{"formula": "gaseous AlC6Cl2H11O in the saturated vapor over solid Al2(C6H11O)2Cl4 (C6H11O has SMILES [O-]C1CCCCC1)", "case": "molecular crystal in the P-1 structure, primitive cell of 1 formula unit", "xc": "PBE0-D4//rev-vdW-DF2", "remark": "the same calculation in rev-vdW-DF2 missed its lab check on differences between like compounds; melting and decomposition are ignored; this method overstates metal-organics' vapor pressures, on average over tenfold", "gas-phase mole fraction at the 1 Torr saturation temperature": 6.5e-14}
{"formula": "β-Si3N4(0001) with 6.0 NH2 and 6.0 NH per nm²", "case": "Cl atom (in C2H6ClSi; bonded to Si; accepting an H bond from N) of the adsorbed product of the step N-H* + SiMe3Cl → N-SiMe2Cl* + CH4, coverage 0.67 per nm²", "xc": "r2SCAN+rVV10", "remark": "the product may have lower forms", "chlorine–silicon bond length [Å]": 2.11, "acceptor···H separation in the H bond accepted from N–H [Å]": 2.55, "z − z(top heavy atom of the adsorbate-free surface) [Å]": 2.3}
{"formula": "O_3≡Si• defect near the SiO2/Si(001) interface (model 3)", "case": "3.6 Å into the amorphous SiO2 from interface 2, total charge 0, reaction: Si-H + HF → Si-F + H2", "xc": "HSE06", "remark": "one path at one site in one model; not checked against measurements", "energy of the initial state with respect to a lone neutral passivated site and a free HF molecule [eV]": -0.32, "E_final − [E(isolated neutral passivated site) + E(HF, gas)] [eV]": -1.16, "ΔE_rxn (separated reactants → separated products) [eV]": -1.29}
{"formula": "bixbyite indium oxide", "sg": "Ia-3", "case": "manganese dopant on an indium site, charge 0, spin 2, on the In site with 6 O at a mean 2.19 Å, about C2 symmetry, nucleus: In with 6 O at 2.14 to 2.25 Å, 3.39 Å from the atom with the most spin, mean of 2 alike", "xc": "r2SCAN on HSE06 geometries", "C_Q(¹¹⁵In) [MHz]": -125, "∫(ρ↑ − ρ↓) dV over the atom's Voronoi cell [electrons]": 0.003}
{"formula": "dissociative electron capture by gaseous ZrCl3(NCO) to form the ZrCl3⁻ anion and neutral NCO", "xc": "ωB97M-V//ωB97X-D3(BJ)", "remark": "not checked against measurements; a ground state's spin is unsure", "thermochemical threshold at 0 K [eV]": 3.54}
{"formula": "reaction Rh(Cp)* → Rh* + (Cp)* on Rh(211)", "xc": "rev-vdW-DF2", "remark": "this method missed its lab check", "barrier height from the adsorbed reactant to the transition state [eV]": 0.44}
{"formula": "melt-quenched amorphous InGaZnO4 (quench rate 270 K/ps)", "case": "O atom (bonded to 2 In and 1 Ga; 2.65 Å from the defect) at interstitial H (charge -1; as H on metal; nearest metals Zn at 1.6 Å, Zn at 2.0 Å, In at 2.7 Å, Ga at 2.8 Å and Zn at 3.1 Å)", "xc": "HSE06 on r2SCAN geometries", "remark": "such values missed their lab check; a learned potential made the glass; usually not the lowest form at this charge; includes a lasting rearrangement of the glass", "¹⁷O C_Q [MHz]": 4.82}
{"formula": "gas-phase dissociative ionization e⁻ + AlMe2(nPr) → AlMe(nPr) + CH3⁺ + 2 e⁻", "xc": "PBE0-D3(BJ)//ωB97X-D3(BJ)", "remark": "not checked against measurements", "thermochemical threshold at 0 K [eV]": 13.38}
{"formula": "(001) SrTiO3/LaAlO3 perovskite SL", "case": "alternating layers 3 and 1 cation planes thick, mechanically free", "xc": "HSE06 on r2SCAN+rVV10 geometries", "remark": "not checked against measurements", "total energy relative to the perovskite end members (0.75 SrTiO3 + 0.25 LaAlO3) [meV per formula unit]": 30.0}
{"formula": "GaBr3 adsorbed on the bare (111) facet of Cu", "case": "coverage 1.14 per nm², reacted: split into GaBr (on Cu) and 2 × Br (on Cu), 2 Br-Ga bonds opened", "xc": "rev-vdW-DF2", "remark": "the same calculation in r2SCAN+rVV10 missed its lab check; counts from the monomer, though the vapour can be largely dimers; other products may be lower", "adsorption energy with surface reaction, referenced to the gas-phase molecule (exothermic negative) [eV]": -2.47}
{"formula": "hydroxylated (0001) surface of α-Al2O3 at a bridging OH coverage of 15.3 nm⁻²", "case": "band of the O-H stretch of hydrogen-bonded OH bonded to two Al (the higher in wavenumber of 2 such; one mode per cell) at the reacting site after the step O-H* + Hf(OMe)4 → O-Hf(OMe)3* + MeOH, 1.4 nm² surface cell", "xc": "r2SCAN+rVV10", "remark": "the product may have lower forms", "mean internuclear distance r of the bonds taking part in the stretch [Å]": 0.977, "Cartesian harmonic force constant k coupling the two atoms along their bond [eV/Å²]": 41.3, "hydrogen-bonded H···O separation [Å]": 1.78}
{"formula": "the gas-phase dissociative electron attachment e⁻ + SiMeCl → SiMe + Cl⁻", "xc": "CCSD(T)//ωB97X-D3(BJ)", "remark": "not checked against measurements", "thermochemical threshold at 0 K [eV]": 0.98}
{"formula": "gaseous CN", "case": "name: cyano radical", "xc": "ωB97M-V//ωB97X-D3(BJ)", "remark": "not checked against measurements", "vertical IE [eV]": 14.06, "vertical first electron affinity [eV]": 4.18, "anion vertical detachment energy [eV]": 4.19}
{"formula": "an O vacancy with added H near the interface of amorphous HfO2 on amorphous In3GaZn2O8", "case": "0.1 Å into the amorphous HfO2 from interface 1", "xc": "HISS", "remark": "one site in one model; a lower structure may be missing; the passivant doesn't stay bonded at the defect; includes a wider rearrangement of the stack; not checked against measurements", "ΔE_pass relative to H2 molecules, E_F at mid-gap of a-In3GaZn2O8 (negative = exothermic) [eV]": -2.33}
{"formula": "Sn-O bond breaking (Sn-oxo resist model cluster: Sn(CH3)(OH)2-OSn(OH)2CH3, reagent: H2SO4, solvent: water)", "case": "3 extra explicit H2O, [preassociated etchant] = 1 M, via initial coordination of the entering group to the metal", "xc": "ωB97M-V/SMD//B3LYP-D4", "remark": "this method missed its lab check; includes the metal's uptake of water; the metal may hold too few waters; forms with a further bridge, which can be much lower, were left out", "ΔG of the reactant complex vs. separated reactants (25 °C) [kJ/mol]": -55.7, "Gibbs free energy change at 25 °C from the separated reactants to transition state 1 (Sn-O bond-forming step) [kJ/mol]": -46.6, "free energy at 25 °C of the intermediate with the bond unbroken and a new non-aqua ligand on the metal centre, relative to the isolated reactants [kJ/mol]": -86.3, "Gibbs free energy of TS2 (Sn–O bond cleavage) relative to the separated reactants at 25 °C [kJ/mol]": -55.6, "Gibbs free energy of the product complex relative to the separated reactants at 25 °C [kJ/mol]": -57.6}
{"formula": "diffusion of F toward the bulk at the Al/Sc-terminated Al3Sc(111) surface", "case": "1.1 × 10¹⁴ F atoms/cm², migration from the most favorable site no deeper than 2.15 Å to the most favorable one 2.15–4.3 Å deep", "xc": "rev-vdW-DF2 + harmonic transition-state theory", "remark": "not checked against measurements", "log10 of the rate coefficient in 1/s at 200 °C": 7.8, "log10 of the rate coefficient in 1/s at 300 °C": 8.6, "log10 of the rate coefficient in 1/s at 400 °C": 9.2}
{"formula": "dissociative ionization of gas-phase IrCl3Br by electron impact to give IrCl3⁺ + Br + 2e⁻", "xc": "PBE0-D3(BJ)//ωB97X-D3(BJ)", "remark": "not checked against measurements; includes a large, rough spin-orbit shift; a ground state's spin is unsure", "thermochemical threshold at 0 K [eV]": 11.27}
{"formula": "non-crystalline In–Ga–Zn oxide with [In]:[Ga]:[Zn] = 2:1:1", "case": "Zn atom (bonded to 4 O; 2.83 Å from the defect) at an O vacancy (charge 0; the missing O was bonded to 1 In, 1 Ga and 2 Zn; nearest metals In at 1.5 Å, Ga at 1.8 Å, Zn at 1.8 Å, Zn at 2.8 Å and Ga at 3.7 Å)", "xc": "r2SCAN", "remark": "such values missed their lab check; a learned potential made the glass", "⁶⁷Zn quadrupolar coupling constant C_Q [MHz]": -22.1, "quadrupolar asymmetry parameter η_Q": 0.79}
{"formula": "reaction Co(CO)3(NO)(g) + 3 SiH3Cl(g) → CoSi2(s) + SiHCl3(g) + 3 CO(g) + 4 H2(g) + NO(g)", "xc": "RPBE//rev-vdW-DF2", "remark": "this method missed its lab check, putting depositions too far uphill", "electronic reaction energy ΔE_r [eV]": 2.18, "free energy change of the reaction at 200 °C, 1 bar of each gas [eV]": -0.93, "free energy change of the reaction at 300 °C, 1 bar of each gas [eV]": -1.50, "free energy change of the reaction at 400 °C, 1 bar of each gas [eV]": -2.08}
{"formula": "(101) face of low cristobalite (SiO2) bearing 4.9 F atoms per nm²", "case": "etch step (*O)3SiF + ClF3(g) → (*O)2SiF2 + *OClF2 (ClF3 breaking the Si-O back bond), cell area 1.63 nm²", "xc": "transition-state theory on rev-vdW-DF2//r2SCAN+rVV10", "remark": "r2SCAN+rVV10 missed its lab check on barriers; a lower path may exist", "log base 10 of the number of barrier crossings per second per open site from the gas at 25 °C and 1 Torr": -7.3, "log base 10 of the number of barrier crossings per second per open site from the gas at 250 °C and 1 Torr": -3.9, "log base 10 of the number of barrier crossings per second per open site from the gas at 600 °C and 1 Torr": -1.9, "base-10 logarithm of the first-order rate constant in s⁻¹ for reaction of the adsorbed reactant at 25 °C": -0.5, "base-10 logarithm of the first-order rate constant in s⁻¹ for reaction of the adsorbed reactant at 250 °C": 4.5, "base-10 logarithm of the first-order rate constant in s⁻¹ for reaction of the adsorbed reactant at 600 °C": 7.2}
{"formula": "Sc:AlN (layered hexagonal, held planar, 50 cat.% Sc, full dopant columns along [0001])", "case": "σ = 0, Al24Sc24N48 supercell", "xc": "PBEsol", "a-axis length [Å]": 3.489, "cell length c [Å]": 4.361}
{"formula": "amorphous Y2Si2O7", "case": "reaction Si-O + H2O → Si-OH + H-O of one molecule with one Si-O bond, at one 1.62 Å bond picked for a low transition state, with the attacked Si bonded to 4 O, and the leaving O to 1 Si and 2 Y at angles of 94° and 126° to the bond", "xc": "rev-vdW-DF2 on r2SCAN+rVV10 geometries", "remark": "barely checked against measurements; a learned potential made the glass; other bonds change too; probably about 0.2 eV too low, to judge by coupled cluster on molecules; the search is unsure in glasses with a metal; the attacked bond doesn't fully break", "E(TS) − E(free molecule) − E(empty glass) [eV]": 0.34}
{"formula": "amorphous HfO2 with 6.7 OH per nm²", "case": "N atom (bonded to 2 C and Hf; accepting an H bond from O) of intact adsorbed HfCp(NMe2)3, coverage 0.84 per nm²", "xc": "HSE06 ΔSCF on r2SCAN+rVV10 geometries", "remark": "its lab check passed, but had no case like this; one small patch, and a learned potential made the glass; at best metastable, as a reacted form is lower; a bond of the surface opens", "N 1s core ionization energy (relative to the vacuum level of the surface with no adsorbate, calibrated using one experimental peak) [eV]": 402.64}
{"formula": "H-passivated Si(100)-2×1 with each dimer atom bonded to one H", "case": "dichlorobis(cyclopentadienyl)hafnium adsorbed, surface cell area 1.18 nm²", "xc": "ωB97M-V//r2SCAN+rVV10", "remark": "not checked against measurements", "molecular E_ads, negative for exothermic adsorption [eV]": -0.73}